Ag3Zn [Pm-3m] by PET-OMAD-S (machine-learned potential) -> volume 15.9 Å³ per atom
InGaS2, Ge_Ga defect in a sheet, 11.1% Ge substitution by PBEsol (remark: doubtful) -> work function 4.96 eV
W3Mo2 [No. 12], (100)-oriented surface, film 6.5 angstroms in thickness by EAM (force field) -> surface energy 3.01 J/m²
CoNiSi4 [No. 141] by rev-vdW-DF2 -> density of states within about 0.4 eV of the Fermi level 0.192 states/eV per atom
PtNiGeSi [No. 4] by PBE -> density of states within about 0.2 eV of the Fermi level 0.411 states/eV per atom
NaLi5P2 [No. 156], (11-20)-oriented surface, film 6.5 angstroms in thickness by PBEsol -> mean distance to the nearest neighbour 2.502 Å, distance between the film's outermost nuclei 6.512 Å, shortest distance between two atoms 2.383 Å
Zr4Ti4N5 [P-4m2] by PET-MAD-S 1.6 (machine-learned potential) -> shear modulus (Hill average) 118.6 GPa, Young's modulus (Hill average) 292.6 GPa, elastic constant C11 375.0 GPa, elastic constant C12 87.55 GPa, elastic constant C13 95.93 GPa, elastic constant C33 337.4 GPa
K4ZnP2 [No. 166], Se_P defect, substituted fraction x = 1/8 by PBE (remark: doubtful) -> net spin moment of the cell 0.016 μB, largest spin moment on one atom 0.002 μB
MgCd2ZnS4 [Cm] by PET-OMAD-S+D3(BJ) (machine-learned potential) -> volume 22.1 Å³ per atom
Sn2Si3 [No. 160] by PBEsol -> density of states within about 0.4 eV of the Fermi level 0.145 states/eV per atom
MgI2, Va_Mg[0] defect in a sheet, 36-atom supercell, I-rich conditions by LDA (remark: doubtful: it includes the strain energy of another functional's geometry) -> formation energy 1.06 eV
Zr3S4Se2, Va_Zr[0] defect (site 2 of 2) in a sheet, 27 atoms per supercell by LDA (remark: doubtful: the moment doesn't fit the electron count, so bands are partly filled on this k-mesh) -> calculated widest gap near the Fermi level 0.827 eV, calculated gap between filled and empty levels 0.000 eV
LiBiI4 [No. 74] by PET-MAD-S 1.6+D3(BJ) (machine-learned potential) -> formation energy -1.06 eV per atom
BiSbTe3, sheet by PBE+D3 -> electron affinity 4.43 eV
PaIr3 [No. 123], Ir_Pa[0] defect, Ir-rich chemical potentials, 32 atoms per supercell, biaxial ε_∥ = +2.4% in (001) by AM05 (remark: doubtful: it includes the strain energy of another functional's geometry) -> formation energy 2.93 eV
wurtzite AlN [P63mc], (11-20) surface, 9.3 Å film by HSE06 -> calculated smallest direct gap 4.239 eV; vs experimental value: bulk AlN (P63mc): band gap 5.9 eV